DFT results

According to rev-vdW-DF2//r²SCAN+rVV10, the reaction [C6H6O3P]* + HfCl4 → Cl* + [C6H6O3P]HfCl3* at a full inhibitor layer of phenylphosphonic acid (bound by PhPO3H2 + OH* → PC6H5O3* + H* + H2O; 3.3 per nm²) on amorphous HfO2 surface with an OH density of 6.7 nm⁻² (1.19 nm² supercell) (remark: not checked against measurements; one patch of a glass that a learned potential made; the top may be a constrained point on the way into the layer; the top of the way in, as none of the reaction's own was located) has an E_TS − E(separated reactants) of -0.30 eV.